B4As4S7 (space group P-1) by r2SCAN+D4 -> bulk modulus 28 GPa
NiBe (space group Pm-3m) by r2SCAN meta-GGA -> bulk modulus 200 GPa
Rb3Sr2TaO6 (space group C2/m) by r2SCAN+rVV10 -> bulk modulus 77 GPa
K5Ba3Bi4Zr4O24 (space group P-43m) by r2SCAN meta-GGA -> bulk modulus 144 GPa
Zr2TaN3 (space group I4/mmm) by r2SCAN meta-GGA -> bulk modulus 286 GPa
Fe2GeAs (space group P2_1/c) by r2SCAN meta-GGA -> bulk modulus 118 GPa
CsTa3S6 (space group P6_3/mcm) by r2SCAN meta-GGA -> bulk modulus 43 GPa
TlPa3O8 (space group R-3m) by r2SCAN+rVV10 -> bulk modulus 119 GPa
NiZr7Te14 (space group P-3) by r2SCAN meta-GGA -> bulk modulus 34 GPa
B2 VRu (space group Pm-3m), no spin by r2SCAN meta-GGA -> bulk modulus 272 GPa
Ca3(AsO4)2 (space group R-3m) by r2SCAN meta-GGA -> bulk modulus 107 GPa
Co2MnGe (space group Fm-3m) by r2SCAN meta-GGA -> bulk modulus 213 GPa
AgMgBeAlTe4 (space group I-4) by r2SCAN+rVV10 -> bulk modulus 49 GPa
AgZn2ScO4 (space group P-3m1) by r2SCAN meta-GGA -> bulk modulus 143 GPa
Mn2CoAu (space group P4/nmm) by r2SCAN meta-GGA -> bulk modulus 131 GPa
Bi4As2S3 (space group P-3m1) by r2SCAN+rVV10 -> bulk modulus 44 GPa